Calculated properties

Formula  Space group  Case  Functional  Remark  Result
ordered In0.5Al0.5N  -  (11-20) film, thickness ≈ 8 Å, indices referred to the ordered cell, Y substituted for the outermost In  DFT (PBEsol)  -  mean distance to the closest neighbouring atom 1.936 Å; distance between the outermost atomic planes 7.199 Å; substituent–host nearest-neighbor distance in the film 2.156 Å
black orthorhombic cesium lead triiodide  -  (010) surface plane, film thickness 7.3 Å  DFT (PBE)  -  mean distance to the closest neighbouring atom 3.221 Å; slab thickness between the outermost nuclei 7.840 Å; minimum atomic pair distance r_min 2.924 Å
TaTiRu2  P4/mmm  (110) surface plane, film thickness 4.3 Å  DFT (PBEsol)  -  mean distance to the closest neighbouring atom 2.542 Å; slab thickness between the outermost nuclei 2.166 Å; minimum atomic pair distance r_min 2.538 Å
Mg2SnBr6  C2/m  sheet, 1 layer  PBE+D3(BJ)  -  mean distance to the closest neighbouring atom 2.717 Å; distance between the outermost atomic planes 3.333 Å; length of lattice vector a 3.925 Å; unit cell dimension b 21.09 Å
VPtNi  Imm2  (010) surface plane, film thickness 7.3 Å  DFT (PBE)  -  mean distance to the closest neighbouring atom 2.507 Å; slab thickness between the outermost nuclei 5.520 Å; minimum atomic pair distance r_min 2.478 Å
ordered Ge0.5Si0.5O2  Cmmm  (010) surface plane, film thickness 9.3 Å  DFT (PBE)  -  mean distance to the closest neighbouring atom 1.820 Å; slab thickness between the outermost nuclei 8.526 Å; minimum atomic pair distance r_min 1.721 Å
Ge4NF4Cl  Cm  sheet, N = 2 layers  rVV10  -  mean distance to the closest neighbouring atom 1.995 Å; distance between the outermost atomic planes 8.800 Å; mean interlayer distance 5.274 Å
2H-niobium disulphide  P63/mmc  sheet, N = 2 layers  PBE+D3(BJ)  -  mean distance to the closest neighbouring atom 2.468 Å; distance between the outermost atomic planes 9.125 Å; mean interlayer distance 5.989 Å
Mg2SSe  P4/mmm  (110) surface, 8.0 Å film  r2SCAN meta-GGA  -  mean distance to the closest neighbouring atom 2.599 Å; slab thickness between the outermost nuclei 5.706 Å; minimum atomic pair distance r_min 2.487 Å
CaCd3  Pm-3m  (111) surface, 10.5 Å film  DFT (PBEsol)  -  mean distance to the closest neighbouring atom 3.111 Å; slab thickness between the outermost nuclei 8.159 Å; minimum atomic pair distance r_min 3.045 Å
HfMoP2  Imm2  (010) surface, 6.8 Å film  DFT (PBE)  -  mean distance to the closest neighbouring atom 2.506 Å; slab thickness between the outermost nuclei 5.604 Å; minimum atomic pair distance r_min 2.394 Å
Co2HfSi2  I4/mmm  (100) surface plane, film thickness 5.6 Å  DFT (PBE)  -  mean distance to the closest neighbouring atom 2.331 Å; slab thickness between the outermost nuclei 4.033 Å; minimum atomic pair distance r_min 2.180 Å
CoWP  Pnma  (010) surface plane, film thickness 5.6 Å  DFT (PBE)  -  mean distance to the closest neighbouring atom 2.280 Å; slab thickness between the outermost nuclei 4.205 Å; minimum atomic pair distance r_min 2.195 Å
LaSi2NbO8  I-4m2  (100) surface plane, film thickness 6.9 Å  DFT (PBEsol)  -  mean distance to the closest neighbouring atom 1.730 Å; slab thickness between the outermost nuclei 5.992 Å; minimum atomic pair distance r_min 1.581 Å
CoAgCu2  P-6m2  (11-20) surface plane, film thickness 5.2 Å  DFT (PBEsol)  -  mean distance to the closest neighbouring atom 2.421 Å; slab thickness between the outermost nuclei 4.364 Å; minimum atomic pair distance r_min 2.225 Å
ThPd  Pnma  (001) surface, 11.6 Å film  r2SCAN meta-GGA  -  mean distance to the closest neighbouring atom 2.905 Å; slab thickness between the outermost nuclei 10.29 Å; minimum atomic pair distance r_min 2.846 Å
RuFe2Ni3  P4/mmm  (110) surface, 5.3 Å film  DFT (PBEsol)  -  mean distance to the closest neighbouring atom 2.444 Å; slab thickness between the outermost nuclei 3.561 Å; minimum atomic pair distance r_min 2.417 Å
δ-AuSn  P63/mmc  (11-20) surface plane, film thickness 6.5 Å  DFT-LDA  -  mean distance to the closest neighbouring atom 2.773 Å; slab thickness between the outermost nuclei 4.313 Å; minimum atomic pair distance r_min 2.737 Å
MoGeSi  Cmcm  (001) surface plane, film thickness 7.0 Å  DFT (PBE)  -  mean distance to the closest neighbouring atom 2.566 Å; slab thickness between the outermost nuclei 5.066 Å; minimum atomic pair distance r_min 2.518 Å
rocksalt titanium mononitride  -  (001) surface plane, film thickness 8.5 Å  DFT (PBE)  -  mean distance to the closest neighbouring atom 2.046 Å; slab thickness between the outermost nuclei 6.457 Å; minimum atomic pair distance r_min 1.973 Å
LiAsSe2  C2/m  (110) surface plane, film thickness 5.4 Å  DFT (PBEsol)  -  mean distance to the closest neighbouring atom 2.443 Å; slab thickness between the outermost nuclei 3.064 Å; minimum atomic pair distance r_min 2.350 Å
HfZrN2Cl2  R3m  sheet, 3 layers  PBE+D3(BJ)  -  mean distance to the closest neighbouring atom 2.325 Å; distance between the outermost atomic planes 24.60 Å; mean interlayer distance 9.187 Å
VSe2 (vanadium diselenide)  P-3m1  sheet, N = 4 layers  PBE+D3(BJ)  not the ground state  mean distance to the closest neighbouring atom 2.473 Å; distance between the outermost atomic planes 21.16 Å; mean interlayer distance 5.993 Å
PtPdF8  C2  (100) surface plane, film thickness 10.1 Å  DFT (PBE)  -  mean distance to the closest neighbouring atom 1.922 Å; slab thickness between the outermost nuclei 9.797 Å; minimum atomic pair distance r_min 1.876 Å